Simulation summary

PBEsol (partly with r2SCAN force constants) + T-matrix and Boltzmann transport predicts that carbon-site chromium (Cr_C) in 3C-SiC (space group F-43m, #216) (q = +1, spin moment 3 μB, Cr relaxed off-site into an interstitial-vacancy-like configuration, without phonon-carrier scattering) (remark: the same calculation in r2SCAN missed its lab check on dopants that give free carriers; the defect's scattering is probably a little low; leaves out scattering by the defect's spin or reorientation; may not be converged in the phonon mesh) has a defect concentration at which κ_latt(300 K) is 10% below its defect-free value of 2.3e+18 per cm³ and a defect concentration at which κ_latt(300 K) is 50% below its defect-free value of 3e+19 per cm³.

PBEsol (partly with r2SCAN force constants) + T-matrix and Boltzmann transport gives interstitial H in zinc-blende GaAs (space group F-43m) (charge +1, no free-carrier scattering) (remark: the same calculation in r2SCAN missed its lab check on dopants that give free carriers; the defect's scattering is probably a little low; from a small supercell, whose images affect the defect strongly; rough, as an atom is too loosely held to be harmonic) a defect concentration at which κ_latt(300 K) is 10% below its defect-free value of 6.4e+18 per cm³ and a defect concentration at which κ_latt(300 K) is 50% below its defect-free value of 1.6e+20 per cm³.

r2SCAN + T-matrix and Boltzmann transport gives sodium at an interstitial site (Na_i) in C (space group Fd-3m, #227) (defects of charge +1, ignoring scattering from mobile carriers) (remark: this method missed its lab check on dopants that give free carriers) a defect concentration at which κ_latt(300 K) is 10% below its defect-free value of 1.3e+18 per cm³ and a defect concentration at which κ_latt(300 K) is 50% below its defect-free value of 1.7e+19 per cm³.